First-principles data

V_N near the interface of SiO2 and Si3N4, with SiO2 on top, 3-coordinated site (all Si) in amorphous Si3N4, 4.6 Å away from interface 1
functional: TASK
remark: one site in one model; the glass itself may hold the carrier; not converged with the cell's size; the same calculation in HSE06 missed its lab check
transition level above valence band of amorphous Si3N4 (-2/-3): 4.11 eV